{"formula": "sodium lutetium tetrafluoride", "sg": "P4/nbm, no. 125", "xc": "r²SCAN", "bulk modulus B [GPa]": 75}